Simulation summary

With r2SCAN+rVV10 fit to orders, we obtain for vanadium(III) oxide bromide [No. 166] (transition: Curie) a Weiss constant from a fit to ordered spin states of 46 K and a magnon bandwidth from energy mapping of 20 meV.
Calculations on V2SIBr [No. 10] (transition: Néel) with r2SCAN+rVV10 fit to orders yield a Weiss constant from a fit to ordered spin states of -1225 K, a magnon bandwidth from energy mapping of 205 meV and a spin-wave velocity vsw from exchange constants fitted to different magnetic orders of 59.3 km s⁻¹.
With r2SCAN+U fit to orders, we obtain for MnSn2F6 (manganese tin fluoride) [No. 14] (transition: Néel) a Weiss constant from a fit to ordered spin states of -2 K.
Calculations on Fe2O(PO4) [No. 109] (transition: Néel) with r2SCAN fit to orders yield a Weiss constant from a fit to ordered spin states of 365 K, a magnon bandwidth from energy mapping of 237 meV and a spin-wave velocity vsw from exchange constants fitted to different magnetic orders of 16.5 km s⁻¹.
Calculations on BaFe2Se2S2 [C2/m] (transition: Néel) with r2SCAN fit to orders yield a Weiss constant from a fit to ordered spin states of -1863 K, a magnon bandwidth from energy mapping of 485 meV and a spin-wave velocity vsw from exchange constants fitted to different magnetic orders of 195.0 km s⁻¹.
With r2SCAN+U fit to orders, we obtain for BeMn2O4 (beryllium manganese oxide) [No. 62] (transition: Curie) a Weiss constant from a fit to ordered spin states of -57 K.
Calculations on Mn3O4 [I41/amd] (transition: Néel) with r2SCAN+U fit to orders yield a Weiss constant from a fit to ordered spin states of -233 K. When it is measured, the Curie-Weiss temperature is -530 K.
With r2SCAN fit to orders, we obtain for K2HgPdF6 (potassium mercury palladium fluoride) [No. 14] (transition: Néel) a Weiss constant from a fit to ordered spin states of -155 K, a magnon bandwidth from energy mapping of 30 meV and a spin-wave velocity vsw from exchange constants fitted to different magnetic orders of 19.7 km s⁻¹.